{"formula": "hydroxylated rutile SnO2(110) with 4.7 terminal and 4.7 bridging OH groups per nm²", "case": "reaction O-H* + Sn(iPr)(NMe2)3 → O-Sn(iPr)(NMe2)2* + HNMe2 (first ligand exchange), 1.29 nm² cell", "xc": "r2SCAN+rVV10", "remark": "sensitive to the slab's thickness", "H-N distance at the transition state (a bond that the reaction forms) [Å]": 1.59, "Sn-O distance at the transition state (a bond that the reaction forms) [Å]": 3.48, "O-H distance at the transition state (a bond that the reaction breaks) [Å]": 1.04, "Sn-N distance at the transition state (a bond that the reaction breaks) [Å]": 2.10, "lower bound on the transition state's imaginary frequency [cm-1]": 755}
{"formula": "α-cristobalite SiO2(101) surface with 4.9 single silanol groups/nm²", "case": "reaction Zr-O-H* + Zr(NMe2)4 → Zr-O-Zr(NMe2)3* + HNMe2 (next cycle's ligand exchange; following O-H* + ZrCl4 → O-ZrCl3* + HCl and then O-ZrCl3* + H2O → O-ZrCl2(OH)* + HCl and then O-ZrCl2(OH)* + H2O → O-ZrCl(OH)2* + HCl and then O-ZrCl(OH)2* + H2O → O-Zr(OH)3* + HCl; the grafted Zr is bonded to one O and one OH of the surface), 1.63 nm² cell", "xc": "r2SCAN+rVV10", "H-N distance at the transition state (a bond that the reaction forms) [Å]": 1.53, "Zr-O distance at the transition state (a bond that the reaction forms) [Å]": 2.30, "O-H distance at the transition state (a bond that the reaction breaks) [Å]": 1.07, "Zr-N distance at the transition state (a bond that the reaction breaks) [Å]": 2.19}